With r²SCAN, we obtain for rhombohedral Sr2LaZn9 intermetallic (No. 166) an electric field gradient Vzz at Sr of -1.12 ×10²¹ V/m², an asymmetry parameter η of the Sr EFG tensor of 0.00, a Sr quadrupolar coupling magnitude of 8.27 MHz, a highest nuclear quadrupole resonance frequency of strontium of 1.38 MHz, an electric field gradient Vzz at La of 7.80 ×10²¹ V/m² and an asymmetry parameter η of the La EFG tensor of 0.00.
With r²SCAN, we obtain for triclinic MgAl2Si6O16 (No. 1) an electric field gradient Vzz at Mg of 2.29 ×10²¹ V/m², an asymmetry parameter η of the Mg EFG tensor of 0.91, a Mg quadrupolar coupling magnitude of 11.0 MHz and a highest nuclear quadrupole resonance frequency of magnesium of 2.96 MHz.
Calculations on hexagonal Nb2GeB (No. 194) with r²SCAN yield an electric field gradient Vzz at Nb of -0.23 ×10²¹ V/m², an asymmetry parameter η of the Nb EFG tensor of 0.00, a Nb quadrupolar coupling magnitude of 1.80 MHz, a highest nuclear quadrupole resonance frequency of niobium of 0.300 MHz, an electric field gradient Vzz at Ge of -14.3 ×10²¹ V/m² and an asymmetry parameter η of the Ge EFG tensor of 0.00.
With r2SCAN+rVV10, we obtain for monoclinic rubidium copper mercury chloride RbCuHgCl4 (No. 11) an electric field gradient Vzz at Rb of -1.51 ×10²¹ V/m², an asymmetry parameter η of the Rb EFG tensor of 0.94, a Rb quadrupolar coupling magnitude of 4.89 MHz, a highest nuclear quadrupole resonance frequency of rubidium of 2.78 MHz, an electric field gradient Vzz at Cu of 8.74 ×10²¹ V/m² and an asymmetry parameter η of the Cu EFG tensor of 0.40.
Calculations on rhombohedral InTi2(PO4)3 (No. 167) with r2SCAN+U yield an electric field gradient Vzz at In of -5.39 ×10²¹ V/m², an asymmetry parameter η of the In EFG tensor of 0.00, an In quadrupolar coupling magnitude of 101 MHz, a highest nuclear quadrupole resonance frequency of indium of 16.8 MHz, an electric field gradient Vzz at Ti of -1.01 ×10²¹ V/m² and an asymmetry parameter η of the Ti EFG tensor of 0.00.
With r2SCAN+rVV10, we obtain for NbNiSe2 (P21/c) an electric field gradient Vzz at Ni of -2.38 ×10²¹ V/m², an asymmetry parameter η of the Ni EFG tensor of 0.92, a Ni quadrupolar coupling magnitude of 9.32 MHz, a highest nuclear quadrupole resonance frequency of nickel of 5.28 MHz, an electric field gradient Vzz at Nb of 8.10 ×10²¹ V/m² and an asymmetry parameter η of the Nb EFG tensor of 0.46.
Calculations on hexagonal scandium palladium gallium silicide Sc3PdGa3Si2 (No. 189) with r²SCAN yield an electric field gradient Vzz at Si of -3.52 ×10²¹ V/m² and an asymmetry parameter η of the Si EFG tensor of 0.00.
With r²SCAN, we obtain for tetragonal Li4Pt intermetallic (No. 87) an electric field gradient Vzz at Li of 0.12 ×10²¹ V/m², an asymmetry parameter η of the Li EFG tensor of 0.55, a Li quadrupolar coupling magnitude of 0.112 MHz and a highest nuclear quadrupole resonance frequency of lithium of 0.059 MHz.
With r2SCAN+U, we obtain for orthorhombic europium neptunium oxide EuNpO3 (No. 62) an electric field gradient Vzz at Eu of -14.5 ×10²¹ V/m², an asymmetry parameter η of the Eu EFG tensor of 0.69, a Eu quadrupolar coupling magnitude of 316 MHz and a highest nuclear quadrupole resonance frequency of europium of 88.1 MHz.
Calculations on hexagonal La3CuAl3Sn2 intermetallic (No. 189) with r²SCAN yield an electric field gradient Vzz at La of 5.31 ×10²¹ V/m², an asymmetry parameter η of the La EFG tensor of 0.51, a La quadrupolar coupling magnitude of 26.4 MHz, a highest nuclear quadrupole resonance frequency of lanthanum of 5.51 MHz, an electric field gradient Vzz at Cu of -1.01 ×10²¹ V/m² and an asymmetry parameter η of the Cu EFG tensor of 0.00.
With r²SCAN, we obtain for tetragonal manganese aluminum silicide Mn6AlSi (No. 123) an electric field gradient Vzz at Al of -0.80 ×10²¹ V/m², an asymmetry parameter η of the Al EFG tensor of 0.00, an Al quadrupolar coupling magnitude of 2.83 MHz, a highest nuclear quadrupole resonance frequency of aluminum of 0.849 MHz, an electric field gradient Vzz at Si of -0.96 ×10²¹ V/m² and an asymmetry parameter η of the Si EFG tensor of 0.00.
With r²SCAN, we obtain for orthorhombic vanadium chromium carbide VCrC (No. 43) an electric field gradient Vzz at V of -4.48 ×10²¹ V/m², an asymmetry parameter η of the V EFG tensor of 0.53, a V quadrupolar coupling magnitude of 5.64 MHz, a highest nuclear quadrupole resonance frequency of vanadium of 1.17 MHz, an electric field gradient Vzz at Cr of -3.54 ×10²¹ V/m² and an asymmetry parameter η of the Cr EFG tensor of 0.94.